Calculated properties

Q: What does HSE06 give for HfCdN$_2$ (space group No. 141) (at the lattice parameters of ZnHfN$_2$)?
A: The calculated band gap is 1.82 eV.

Q: What does r2SCAN give for Mn$_2$Al$_2$BaO$_8$ (space group No. 147)?
A: The calculated band gap is 0.74 eV.